| compound | symmetry | method | magnetic moment per atom [μB per atom] |
|---|---|---|---|
| double perovskite strontium aluminum tantalate | Fm3̄m | r²SCAN | 0.0 |
| Mn₄B₆O₁₃ | I4̄3m | r2SCAN+U | 0.0 |
| Mn₇Ni₄CdF₂₄ | P312 | HSE | 0.8 |
| SnMnF₄ | I4₁md | PBE+U | 0.0 |
| GdLiO₂ | C2/m | r²SCAN | 0.0 |
| chalcopyrite GaAs₀.₅P₀.₅ | - | HSE | 0.0 |
| V₂LuB₆ | P6/mmm | r²SCAN | 0.0 |
| platinum dibismuthide | C2/m | r2SCAN+rVV10 | 0.0 |
| Ti2MoGe6 | C222 | r²SCAN | 0.0 |
| AuCs₃O₃ | P1̄ | HSE | 0.0 |
| PtRbAs | P2₁/c | r²SCAN | 0.0 |
| AlNi₆V | P4/mmm | r²SCAN | 0.0 |